First-principles data

| Formula | System | Functional | Density of electronic states g(E) within roughly 0.2 eV on either side of the Fermi level [states/eV per atom] |
|---|---|---|---|
| HfSnSSe₃ | nanosheet, on the lattice of HfTiSSe3 | DFT-r2SCAN | 0.127 |